Relaxed structures from a DFT study of C at the Σ5 (210)[001] symmetric tilt grain boundary in bcc W

They can include metastable forms and reference structures, such as a clean host or a free molecule. Learned potentials proposed many of the starting structures, and made any amorphous part.

A periodic cell (1 C and 146 W atoms), relaxed in r2SCAN with the first 21 atoms held:
147
Lattice="12.676 0 0 0 7.0861 0 0 0 26.4684" pbc="T T T"
W 3.169 1.642 0
W 10.769 1.749 0.143
W 0.669 1.755 0.319
W 5.544 4.136 1.034
W 2.366 4.169 1.057
W 8.754 4.179 1.052
W 11.907 4.211 1.064
W 7.132 6.47 1.429
W 4.016 6.428 1.463
W 10.299 6.393 1.517
W 0.834 6.362 1.565
W 5.504 6.362 24.903
W 2.322 6.428 25.006
W 8.715 6.393 24.951
W 11.882 6.47 25.039
W 0.794 4.136 25.435
W 3.972 4.169 25.412
W 7.107 4.211 25.404
W 10.26 4.179 25.416
W 5.669 1.755 26.15
W 8.245 1.749 26.325
W 5.562 1.448 2.294
W 8.788 1.423 2.395
W 2.383 1.403 2.485
W 11.902 1.389 2.52
W 0.798 3.54 3.135
W 3.967 3.555 3.103
W 7.159 3.56 3.092
W 10.337 3.554 3.121
W 5.57 5.713 3.702
W 8.736 5.705 3.739
W 2.394 5.691 3.761
W 11.901 5.689 3.784
W 0.807 0.708 4.528
W 3.989 0.714 4.477
W 7.149 0.72 4.455
W 10.312 0.712 4.51
W 2.391 2.853 5.233
W 5.565 2.857 5.179
W 8.735 2.856 5.208
W 11.899 2.856 5.258
W 0.805 4.984 5.911
W 3.979 4.988 5.875
W 7.148 4.99 5.867
W 10.315 4.986 5.901
W 2.389 0.018 6.613
W 5.565 0.028 6.572
W 8.732 0.021 6.599
W 11.895 0.014 6.652
W 3.972 2.143 7.316
W 7.149 2.145 7.311
W 10.313 2.139 7.347
W 0.8 2.137 7.354
W 2.389 4.276 8.009
W 5.56 4.273 7.964
W 8.728 4.277 8
W 11.894 4.267 8.049
W 3.967 6.42 8.702
W 7.148 6.42 8.696
W 0.796 6.404 8.763
W 10.316 6.404 8.759
W 5.557 1.446 9.434
W 2.372 1.429 9.457
W 8.737 1.429 9.452
W 11.892 1.404 9.53
W 0.81 3.565 10.14
W 3.977 3.571 10.097
W 7.131 3.572 10.093
W 10.296 3.564 10.137
W 5.553 5.713 10.675
W 2.431 5.717 10.793
W 8.678 5.717 10.786
W 11.891 5.661 10.949
W 3.955 0.781 11.65
W 7.148 0.785 11.65
W 0.772 0.655 11.783
W 10.33 0.657 11.778
W 2.399 2.94 12.178
W 8.701 2.944 12.177
W 5.55 2.984 12.185
W 11.888 2.957 12.203
C 5.548 6.852 12.588
W 4.206 5.269 13.007
W 6.905 5.278 12.992
W 1.711 5.397 13.294
W 9.393 5.409 13.287
W 11.887 5.318 13.582
W 0.771 2.882 14.306
W 3.92 2.878 14.295
W 7.164 2.885 14.294
W 10.315 2.886 14.303
W 5.541 0.536 14.582
W 2.383 0.661 14.767
W 8.692 0.658 14.761
W 11.876 0.71 14.811
W 3.888 5.611 15.596
W 7.183 5.607 15.59
W 0.776 5.679 15.755
W 10.299 5.676 15.754
W 5.536 3.498 16.33
W 2.342 3.514 16.366
W 8.732 3.514 16.362
W 11.876 3.534 16.386
W 0.779 1.384 17.026
W 3.943 1.358 16.975
W 7.123 1.359 16.968
W 10.294 1.384 17.02
W 5.533 6.356 17.673
W 8.699 6.364 17.743
W 2.369 6.363 17.751
W 11.875 6.371 17.783
W 3.947 4.223 18.441
W 7.117 4.223 18.434
W 0.779 4.228 18.5
W 10.29 4.228 18.493
W 2.362 2.098 19.142
W 5.529 2.091 19.111
W 8.701 2.098 19.133
W 11.872 2.101 19.164
W 3.945 7.063 19.836
W 7.111 7.062 19.825
W 0.781 7.073 19.894
W 10.287 7.072 19.879
W 2.362 4.951 20.588
W 5.528 4.95 20.55
W 8.698 4.953 20.576
W 11.871 4.955 20.607
W 3.945 2.821 21.23
W 7.111 2.822 21.213
W 0.776 2.825 21.29
W 10.28 2.824 21.271
W 5.526 0.681 21.938
W 2.351 0.688 21.988
W 8.7 0.686 21.964
W 11.868 0.694 22.017
W 3.944 5.672 22.702
W 7.11 5.666 22.685
W 10.281 5.683 22.734
W 0.774 5.693 22.765
W 5.539 3.522 23.332
W 2.373 3.538 23.367
W 8.676 3.535 23.352
W 11.857 3.54 23.382
W 7.11 1.373 23.949
W 3.956 1.39 23.984
W 10.229 1.409 24.077
W 0.78 1.439 24.174

A periodic cell (1 C and 146 W atoms), relaxed in r2SCAN with the first 21 atoms held:
147
Lattice="12.676 0 0 0 7.0861 0 0 0 26.4684" pbc="T T T"
W 3.169 1.642 0
W 10.769 1.749 0.143
W 0.669 1.755 0.319
W 5.544 4.136 1.034
W 2.366 4.169 1.057
W 8.754 4.179 1.052
W 11.907 4.211 1.064
W 7.132 6.47 1.429
W 4.016 6.428 1.463
W 10.299 6.393 1.517
W 0.834 6.362 1.565
W 5.504 6.362 24.903
W 2.322 6.428 25.006
W 8.715 6.393 24.951
W 11.882 6.47 25.039
W 0.794 4.136 25.435
W 3.972 4.169 25.412
W 7.107 4.211 25.404
W 10.26 4.179 25.416
W 5.669 1.755 26.15
W 8.245 1.749 26.325
W 5.557 1.449 2.297
W 8.784 1.422 2.39
W 2.384 1.403 2.484
W 11.904 1.388 2.521
W 0.802 3.539 3.136
W 3.965 3.555 3.107
W 7.154 3.56 3.091
W 10.336 3.554 3.117
W 5.563 5.713 3.706
W 8.73 5.706 3.734
W 2.398 5.692 3.769
W 11.905 5.689 3.777
W 0.814 0.707 4.529
W 3.985 0.714 4.486
W 7.14 0.721 4.454
W 10.309 0.712 4.502
W 2.394 2.853 5.242
W 5.557 2.856 5.19
W 8.727 2.857 5.197
W 11.902 2.855 5.249
W 0.812 4.983 5.912
W 3.975 4.983 5.889
W 7.137 4.99 5.866
W 10.312 4.989 5.887
W 2.398 0.013 6.643
W 5.55 0.024 6.582
W 8.717 0.027 6.587
W 11.904 0.017 6.625
W 3.969 2.139 7.339
W 7.131 2.145 7.31
W 10.312 2.144 7.326
W 0.81 2.136 7.355
W 2.39 4.266 8.042
W 5.551 4.277 7.99
W 8.719 4.274 7.97
W 11.896 4.275 8.019
W 7.126 6.42 8.695
W 10.312 6.42 8.71
W 0.81 6.403 8.766
W 3.964 6.404 8.751
W 5.535 1.431 9.444
W 8.715 1.447 9.438
W 2.386 1.403 9.524
W 11.904 1.427 9.466
W 0.789 3.563 10.141
W 3.977 3.565 10.131
W 7.137 3.575 10.093
W 10.293 3.568 10.102
W 8.715 5.715 10.676
W 5.589 5.721 10.78
W 11.839 5.713 10.801
W 2.384 5.66 10.945
W 7.12 0.788 11.641
W 10.317 0.777 11.666
W 0.821 0.651 11.783
W 3.938 0.661 11.773
W 5.562 2.94 12.174
W 11.867 2.947 12.182
W 2.382 2.955 12.202
W 8.709 2.985 12.185
C 8.705 6.852 12.59
W 7.333 5.282 12.984
W 10.03 5.263 13.02
W 4.839 5.403 13.276
W 12.519 5.414 13.308
W 2.346 5.316 13.579
W 0.804 2.884 14.304
W 3.937 2.884 14.302
W 7.092 2.888 14.292
W 10.334 2.875 14.299
W 8.707 0.536 14.582
W 2.368 0.709 14.803
W 5.556 0.656 14.755
W 11.862 0.666 14.778
W 7.063 5.606 15.585
W 10.355 5.612 15.605
W 3.941 5.676 15.746
W 0.787 5.676 15.761
W 8.709 3.498 16.333
W 2.363 3.533 16.383
W 5.513 3.513 16.358
W 11.899 3.515 16.371
W 0.781 1.384 17.026
W 3.945 1.382 17.014
W 7.116 1.357 16.967
W 10.294 1.36 16.983
W 5.541 6.363 17.737
W 8.706 6.356 17.677
W 2.361 6.372 17.778
W 11.866 6.363 17.758
W 7.122 4.222 18.433
W 0.777 4.227 18.501
W 3.945 4.228 18.481
W 10.288 4.223 18.452
W 5.533 2.096 19.127
W 8.705 2.093 19.118
W 11.866 2.099 19.148
W 2.358 2.1 19.159
W 7.128 7.062 19.825
W 0.765 7.073 19.894
W 3.945 7.069 19.864
W 10.285 7.066 19.851
W 2.356 4.954 20.599
W 5.534 4.95 20.566
W 8.704 4.952 20.561
W 11.864 4.952 20.597
W 3.944 2.822 21.247
W 7.119 2.823 21.213
W 0.769 2.825 21.29
W 10.28 2.823 21.254
W 5.532 0.681 21.945
W 2.345 0.688 21.995
W 8.705 0.686 21.956
W 11.862 0.695 22.01
W 3.944 5.673 22.71
W 7.117 5.667 22.686
W 10.28 5.683 22.724
W 0.767 5.693 22.766
W 5.542 3.522 23.337
W 8.679 3.536 23.346
W 2.369 3.537 23.371
W 11.853 3.541 23.378
W 7.114 1.375 23.949
W 3.955 1.391 23.988
W 10.228 1.409 24.074
W 0.774 1.438 24.175

A periodic cell (1 C and 146 W atoms), relaxed in r2SCAN with the first 21 atoms held:
147
Lattice="12.676 0 0 0 7.0861 0 0 0 26.4684" pbc="T T T"
W 3.169 1.642 0
W 10.769 1.749 0.143
W 0.669 1.755 0.319
W 5.544 4.136 1.034
W 2.366 4.169 1.057
W 8.754 4.179 1.052
W 11.907 4.211 1.064
W 7.132 6.47 1.429
W 4.016 6.428 1.463
W 10.299 6.393 1.517
W 0.834 6.362 1.565
W 5.504 6.362 24.903
W 2.322 6.428 25.006
W 8.715 6.393 24.951
W 11.882 6.47 25.039
W 0.794 4.136 25.435
W 3.972 4.169 25.412
W 7.107 4.211 25.404
W 10.26 4.179 25.416
W 5.669 1.755 26.15
W 8.245 1.749 26.325
W 5.56 1.437 2.296
W 8.783 1.408 2.392
W 2.384 1.387 2.484
W 11.902 1.372 2.519
W 0.8 3.519 3.135
W 3.966 3.533 3.103
W 7.157 3.539 3.09
W 10.336 3.532 3.116
W 5.566 5.689 3.706
W 8.732 5.681 3.739
W 2.396 5.667 3.765
W 11.902 5.663 3.781
W 0.81 0.675 4.527
W 3.988 0.682 4.484
W 7.144 0.69 4.457
W 10.309 0.681 4.507
W 2.394 2.816 5.234
W 5.562 2.82 5.186
W 8.73 2.818 5.203
W 11.899 2.818 5.25
W 0.808 4.944 5.911
W 3.98 4.944 5.882
W 7.143 4.948 5.872
W 10.309 4.946 5.892
W 2.397 7.054 6.628
W 5.558 7.065 6.584
W 8.723 7.064 6.599
W 11.895 7.055 6.637
W 0.805 2.076 7.342
W 3.975 2.089 7.332
W 7.139 2.093 7.316
W 10.307 2.089 7.339
W 2.395 4.216 8.014
W 5.557 4.219 7.982
W 8.722 4.219 7.988
W 11.89 4.216 8.02
W 3.966 6.353 8.733
W 7.137 6.362 8.706
W 10.313 6.354 8.739
W 0.803 6.344 8.773
W 2.39 1.335 9.498
W 11.887 1.335 9.502
W 5.555 1.374 9.458
W 8.717 1.374 9.464
W 0.798 3.456 10.063
W 3.973 3.507 10.11
W 7.134 3.527 10.098
W 10.298 3.507 10.112
W 5.546 5.663 10.734
W 8.724 5.663 10.734
W 2.359 5.599 10.88
W 11.913 5.599 10.881
W 3.919 0.628 11.748
W 7.135 0.71 11.678
W 0.794 0.624 11.847
W 10.347 0.632 11.753
C 0.794 4.405 12.056
W 2.389 2.851 12.179
W 5.548 2.879 12.172
W 8.714 2.888 12.174
W 11.874 2.852 12.18
W 7.126 5.304 12.902
W 4.617 5.453 13.208
W 9.633 5.467 13.209
W 2.115 5.42 13.537
W 12.133 5.419 13.534
W 0.787 2.957 14.286
W 3.932 2.974 14.276
W 7.125 2.966 14.263
W 10.319 2.978 14.275
W 5.574 0.669 14.693
W 8.674 0.671 14.694
W 2.397 0.775 14.783
W 11.846 0.776 14.785
W 7.122 5.672 15.527
W 3.925 5.728 15.712
W 10.315 5.729 15.714
W 0.781 5.766 15.771
W 5.525 3.575 16.334
W 8.716 3.575 16.336
W 2.35 3.597 16.363
W 11.887 3.597 16.366
W 7.119 1.418 16.945
W 3.95 1.445 16.995
W 10.285 1.446 16.998
W 0.778 1.461 17.015
W 5.542 6.419 17.713
W 8.697 6.419 17.716
W 2.365 6.432 17.771
W 11.868 6.431 17.775
W 7.119 4.277 18.419
W 0.777 4.286 18.5
W 3.945 4.283 18.463
W 10.288 4.283 18.472
W 5.532 2.147 19.113
W 8.702 2.15 19.118
W 2.359 2.153 19.143
W 11.867 2.155 19.148
W 7.119 0.022 19.821
W 0.771 0.038 19.895
W 3.945 0.03 19.851
W 10.284 0.032 19.865
W 2.358 4.995 20.592
W 5.531 4.992 20.559
W 8.701 4.994 20.569
W 11.867 4.996 20.601
W 3.944 2.859 21.236
W 7.114 2.862 21.209
W 0.772 2.865 21.286
W 10.279 2.861 21.259
W 5.529 0.715 21.939
W 2.348 0.721 21.99
W 8.701 0.719 21.957
W 11.864 0.727 22.012
W 3.944 5.698 22.706
W 7.113 5.694 22.687
W 10.28 5.709 22.728
W 0.77 5.719 22.767
W 5.54 3.544 23.332
W 8.678 3.558 23.345
W 2.371 3.56 23.365
W 11.855 3.563 23.375
W 7.112 1.392 23.946
W 3.955 1.406 23.985
W 10.226 1.424 24.074
W 0.775 1.453 24.174

A periodic cell (1 C and 145 W atoms), relaxed in r2SCAN with the first 21 atoms held:
146
Lattice="12.676 0 0 0 7.0861 0 0 0 26.4684" pbc="T T T"
W 3.169 1.642 0
W 10.769 1.749 0.143
W 0.669 1.755 0.319
W 5.544 4.136 1.034
W 2.366 4.169 1.057
W 8.754 4.179 1.052
W 11.907 4.211 1.064
W 7.132 6.47 1.429
W 4.016 6.428 1.463
W 10.299 6.393 1.517
W 0.834 6.362 1.565
W 5.504 6.362 24.903
W 2.322 6.428 25.006
W 8.715 6.393 24.951
W 11.882 6.47 25.039
W 0.794 4.136 25.435
W 3.972 4.169 25.412
W 7.107 4.211 25.404
W 10.26 4.179 25.416
W 5.669 1.755 26.15
W 8.245 1.749 26.325
W 5.562 1.412 2.306
W 8.785 1.38 2.402
W 11.905 1.343 2.528
W 2.388 1.359 2.493
W 0.804 3.482 3.142
W 3.97 3.496 3.107
W 7.162 3.5 3.097
W 10.339 3.494 3.122
W 5.574 5.641 3.726
W 2.401 5.619 3.785
W 8.738 5.631 3.761
W 11.907 5.615 3.801
W 0.817 0.615 4.539
W 3.996 0.622 4.499
W 7.152 0.626 4.474
W 10.316 0.621 4.524
W 5.573 2.748 5.205
W 8.736 2.747 5.227
W 2.402 2.745 5.253
W 11.907 2.748 5.271
W 0.817 4.869 5.932
W 3.987 4.864 5.899
W 7.153 4.868 5.9
W 10.322 4.867 5.914
W 5.569 6.971 6.62
W 8.734 6.968 6.638
W 2.408 6.969 6.658
W 11.904 6.97 6.672
W 7.152 1.978 7.34
W 0.815 1.991 7.362
W 3.988 1.987 7.351
W 10.317 1.989 7.363
W 2.405 4.115 8.037
W 5.566 4.108 8.006
W 8.739 4.111 8.018
W 11.905 4.117 8.052
W 0.818 6.239 8.792
W 3.988 6.233 8.77
W 7.152 6.235 8.768
W 10.321 6.234 8.786
W 2.397 1.231 9.533
W 5.567 1.2 9.522
W 8.733 1.199 9.531
W 11.908 1.232 9.549
W 7.147 3.346 10.065
W 0.817 3.384 10.115
W 3.99 3.378 10.107
W 10.31 3.384 10.116
W 2.426 5.517 10.893
W 5.62 5.481 10.87
W 8.682 5.481 10.883
W 11.928 5.519 10.917
W 0.805 0.51 11.831
W 4.021 0.471 11.788
W 10.262 0.465 11.799
W 5.54 2.7 12.147
W 8.721 2.699 12.148
W 2.398 2.861 12.168
W 11.876 2.873 12.17
C 7.134 4.284 12.158
W 7.131 0.333 12.568
W 2.259 5.347 13.445
W 5.559 5.299 13.49
W 8.678 5.303 13.507
W 11.842 5.358 13.469
W 0.77 3.025 14.244
W 3.947 3.065 14.23
W 7.117 3.092 14.243
W 10.279 3.057 14.238
W 2.354 0.869 14.753
W 5.511 0.916 14.776
W 8.716 0.916 14.785
W 11.874 0.873 14.769
W 0.762 5.852 15.601
W 3.925 5.884 15.561
W 7.107 5.903 15.571
W 10.281 5.882 15.601
W 2.347 3.719 16.308
W 5.521 3.734 16.307
W 8.697 3.731 16.314
W 11.863 3.717 16.317
W 0.77 1.562 16.98
W 3.931 1.575 16.968
W 7.107 1.589 16.962
W 10.284 1.574 16.982
W 2.35 6.531 17.691
W 5.516 6.542 17.682
W 8.698 6.542 17.691
W 11.867 6.529 17.702
W 0.77 4.39 18.438
W 3.933 4.402 18.412
W 7.108 4.404 18.41
W 10.282 4.399 18.43
W 2.347 2.249 19.108
W 5.517 2.254 19.095
W 8.696 2.255 19.104
W 11.863 2.25 19.116
W 3.929 0.115 19.822
W 7.109 0.121 19.808
W 10.286 0.118 19.841
W 0.766 0.117 19.853
W 5.519 5.076 20.538
W 8.696 5.079 20.548
W 2.348 5.073 20.558
W 11.864 5.074 20.569
W 3.933 2.935 21.213
W 7.108 2.939 21.199
W 10.279 2.935 21.238
W 0.767 2.932 21.256
W 5.519 0.778 21.922
W 8.7 0.782 21.942
W 2.339 0.781 21.966
W 11.863 0.786 21.988
W 3.933 5.748 22.697
W 7.108 5.747 22.68
W 0.765 5.766 22.748
W 10.28 5.759 22.72
W 2.364 3.603 23.343
W 5.534 3.587 23.318
W 8.677 3.602 23.33
W 11.854 3.606 23.353
W 7.108 1.427 23.936
W 3.952 1.441 23.973
W 10.223 1.455 24.064
W 0.772 1.478 24.166

A periodic cell (1 C and 146 W atoms), relaxed in r2SCAN with the first 21 atoms held:
147
Lattice="12.676 0 0 0 7.0861 0 0 0 26.4684" pbc="T T T"
W 3.169 1.642 0
W 10.769 1.749 0.143
W 0.669 1.755 0.319
W 5.544 4.136 1.034
W 2.366 4.169 1.057
W 8.754 4.179 1.052
W 11.907 4.211 1.064
W 7.132 6.47 1.429
W 4.016 6.428 1.463
W 10.299 6.393 1.517
W 0.834 6.362 1.565
W 5.504 6.362 24.903
W 2.322 6.428 25.006
W 8.715 6.393 24.951
W 11.882 6.47 25.039
W 0.794 4.136 25.435
W 3.972 4.169 25.412
W 7.107 4.211 25.404
W 10.26 4.179 25.416
W 5.669 1.755 26.15
W 8.245 1.749 26.325
W 5.559 1.452 2.296
W 8.784 1.426 2.392
W 2.384 1.407 2.486
W 11.903 1.392 2.52
W 0.801 3.543 3.137
W 3.966 3.56 3.11
W 7.154 3.564 3.093
W 10.336 3.558 3.118
W 5.564 5.719 3.708
W 8.731 5.712 3.733
W 2.399 5.697 3.766
W 11.905 5.695 3.779
W 0.815 0.715 4.53
W 3.987 0.721 4.487
W 7.141 0.728 4.457
W 10.31 0.719 4.504
W 2.396 2.861 5.244
W 5.56 2.862 5.191
W 8.729 2.864 5.2
W 11.902 2.861 5.249
W 0.812 4.993 5.91
W 3.978 4.992 5.889
W 7.139 4.997 5.868
W 10.312 4.997 5.888
W 2.4 0.023 6.638
W 5.554 0.034 6.588
W 8.718 0.037 6.588
W 11.903 0.03 6.629
W 3.975 2.15 7.342
W 7.137 2.156 7.321
W 10.308 2.154 7.335
W 0.809 2.147 7.356
W 2.392 4.278 8.043
W 5.556 4.283 7.99
W 8.721 4.288 7.975
W 11.895 4.283 8.014
W 3.967 6.419 8.745
W 7.131 6.433 8.693
W 10.31 6.434 8.705
W 0.814 6.419 8.756
W 2.389 1.417 9.519
W 5.55 1.447 9.464
W 11.895 1.446 9.482
W 8.717 1.462 9.459
W 0.79 3.575 10.134
W 3.98 3.575 10.128
W 7.147 3.599 10.103
W 10.288 3.598 10.11
W 8.717 5.766 10.7
W 5.575 5.73 10.753
W 11.864 5.729 10.76
W 2.387 5.672 10.937
W 7.106 0.778 11.682
W 10.336 0.777 11.695
W 0.834 0.671 11.775
W 3.932 0.671 11.77
W 2.38 2.966 12.204
W 5.57 2.972 12.191
W 8.715 2.96 12.184
W 11.862 2.986 12.197
W 7.378 5.418 12.934
W 10.035 5.427 12.937
W 4.877 5.456 13.257
W 12.534 5.477 13.266
W 2.366 5.305 13.563
W 0.786 2.887 14.295
W 3.953 2.884 14.294
W 7.115 2.854 14.289
W 10.306 2.855 14.292
C 8.709 4.409 14.417
W 8.707 0.626 14.623
W 5.582 0.631 14.711
W 11.828 0.636 14.729
W 2.365 0.71 14.783
W 7.145 5.602 15.587
W 10.265 5.6 15.595
W 0.773 5.662 15.737
W 3.953 5.664 15.729
W 2.363 3.527 16.367
W 5.529 3.508 16.353
W 8.706 3.458 16.408
W 11.877 3.509 16.364
W 7.117 1.336 16.966
W 10.292 1.337 16.978
W 0.778 1.375 17.009
W 3.943 1.374 16.999
W 8.706 6.345 17.7
W 5.54 6.356 17.724
W 11.864 6.354 17.742
W 2.36 6.364 17.757
W 7.116 4.216 18.448
W 0.775 4.219 18.486
W 3.944 4.22 18.47
W 10.293 4.217 18.465
W 2.356 2.092 19.146
W 5.529 2.088 19.123
W 8.704 2.078 19.133
W 11.868 2.091 19.143
W 7.12 7.055 19.831
W 0.767 7.066 19.884
W 3.941 7.062 19.855
W 10.29 7.058 19.855
W 2.355 4.948 20.587
W 5.528 4.945 20.566
W 8.703 4.946 20.568
W 11.869 4.946 20.596
W 3.941 2.817 21.241
W 7.115 2.818 21.219
W 0.77 2.82 21.283
W 10.282 2.818 21.259
W 5.528 0.677 21.943
W 2.344 0.684 21.989
W 8.705 0.68 21.96
W 11.865 0.689 22.006
W 3.941 5.669 22.707
W 7.115 5.663 22.688
W 10.282 5.679 22.726
W 0.769 5.69 22.762
W 5.54 3.519 23.337
W 8.679 3.533 23.348
W 2.37 3.536 23.368
W 11.855 3.537 23.377
W 7.112 1.373 23.95
W 3.953 1.389 23.986
W 10.23 1.407 24.075
W 0.775 1.438 24.172

A periodic cell (1 C and 146 W atoms), relaxed in r2SCAN with the first 21 atoms held:
147
Lattice="12.676 0 0 0 7.0861 0 0 0 26.4684" pbc="T T T"
W 3.169 1.642 0
W 10.769 1.749 0.143
W 0.669 1.755 0.319
W 5.544 4.136 1.034
W 2.366 4.169 1.057
W 8.754 4.179 1.052
W 11.907 4.211 1.064
W 7.132 6.47 1.429
W 4.016 6.428 1.463
W 10.299 6.393 1.517
W 0.834 6.362 1.565
W 5.504 6.362 24.903
W 2.322 6.428 25.006
W 8.715 6.393 24.951
W 11.882 6.47 25.039
W 0.794 4.136 25.435
W 3.972 4.169 25.412
W 7.107 4.211 25.404
W 10.26 4.179 25.416
W 5.669 1.755 26.15
W 8.245 1.749 26.325
W 5.559 1.437 2.297
W 8.782 1.409 2.392
W 2.386 1.389 2.483
W 11.902 1.374 2.518
W 0.801 3.52 3.132
W 3.968 3.536 3.107
W 7.156 3.538 3.091
W 10.335 3.535 3.116
W 5.566 5.69 3.71
W 8.729 5.683 3.74
W 2.4 5.669 3.765
W 11.902 5.666 3.777
W 0.814 0.678 4.526
W 3.991 0.683 4.486
W 7.142 0.691 4.462
W 10.306 0.683 4.503
W 2.397 2.818 5.234
W 5.563 2.82 5.191
W 8.727 2.821 5.204
W 11.899 2.82 5.245
W 0.809 4.947 5.903
W 3.981 4.945 5.89
W 7.141 4.947 5.873
W 10.309 4.95 5.893
W 2.402 7.056 6.628
W 5.561 7.061 6.599
W 8.713 7.066 6.599
W 11.898 7.063 6.623
W 0.807 2.089 7.346
W 3.979 2.079 7.328
W 7.138 2.092 7.326
W 10.305 2.094 7.331
W 2.389 4.218 8.013
W 5.561 4.218 7.997
W 8.72 4.222 7.989
W 11.894 4.221 8.005
W 0.813 6.357 8.743
W 7.129 6.356 8.726
W 10.304 6.366 8.718
W 3.976 6.346 8.761
W 2.387 1.338 9.496
W 5.557 1.338 9.486
W 8.718 1.376 9.464
W 11.887 1.376 9.476
W 0.794 3.51 10.114
W 3.969 3.46 10.056
W 7.139 3.511 10.106
W 10.302 3.529 10.105
W 8.712 5.665 10.736
W 11.894 5.666 10.74
W 2.409 5.604 10.876
W 5.527 5.602 10.873
W 7.088 0.638 11.741
W 10.304 0.713 11.691
W 0.842 0.638 11.756
W 3.965 0.628 11.842
C 3.964 4.41 12.049
W 2.369 2.856 12.177
W 5.559 2.854 12.174
W 8.717 2.886 12.175
W 11.884 2.894 12.178
W 10.297 5.309 12.911
W 0.131 5.478 13.209
W 7.786 5.464 13.205
W 2.629 5.423 13.529
W 5.284 5.427 13.529
W 0.811 2.982 14.276
W 3.957 2.961 14.282
W 7.104 2.983 14.273
W 10.297 2.969 14.268
W 8.745 0.674 14.695
W 11.843 0.676 14.705
W 2.336 0.779 14.775
W 5.568 0.779 14.774
W 10.291 5.674 15.534
W 0.806 5.73 15.715
W 7.099 5.732 15.708
W 3.952 5.767 15.766
W 8.698 3.577 16.337
W 11.885 3.578 16.345
W 2.379 3.599 16.363
W 5.522 3.598 16.356
W 0.774 1.448 17.002
W 7.126 1.448 16.988
W 10.292 1.419 16.956
W 3.946 1.462 17.005
W 8.718 6.42 17.717
W 11.866 6.42 17.729
W 2.354 6.435 17.769
W 5.539 6.436 17.76
W 10.291 4.279 18.435
W 0.776 4.284 18.478
W 3.945 4.289 18.484
W 7.122 4.284 18.456
W 2.355 2.155 19.141
W 5.532 2.154 19.128
W 8.709 2.151 19.119
W 11.869 2.152 19.132
W 7.13 0.031 19.841
W 10.295 0.027 19.844
W 0.764 0.035 19.879
W 3.936 0.035 19.866
W 2.352 4.997 20.591
W 5.532 4.996 20.571
W 8.708 4.995 20.569
W 11.867 4.995 20.588
W 3.941 2.863 21.245
W 7.119 2.862 21.22
W 10.284 2.863 21.247
W 0.768 2.863 21.277
W 5.529 0.716 21.947
W 2.341 0.723 21.989
W 8.711 0.72 21.957
W 11.864 0.728 22.003
W 3.94 5.7 22.713
W 7.119 5.696 22.69
W 10.285 5.71 22.724
W 0.766 5.72 22.76
W 5.54 3.545 23.336
W 8.682 3.557 23.345
W 2.368 3.562 23.364
W 11.856 3.565 23.369
W 7.114 1.392 23.948
W 3.953 1.408 23.986
W 10.23 1.426 24.072
W 0.775 1.453 24.172
